First-principles data

r2SCAN meta-GGA predicts that the recoil ejection of SiF from the surface of α-cristobalite SiO2(101) at a coverage of 4.9 F/nm² (kick 50° from the outward normal at a random open azimuth to the group SiF as a whole, which has 3 Si-O bonds to the surface and whose Si lies 1.45 Å below the highest atom, 1.63 nm² cell at 0 K) has an average Si-O bond length to the surface before the kick of 1.61 Å, an intragroup Si-F bond length before the kick of 1.57 Å, a sum of Bader charges over the group's atoms prior to recoil of 2.41 e, an initial Bader charge of the Si recoil atom of 3.24 e and an avg. Bader charge (bonded O neighbors, pre-kick) of -1.62 e.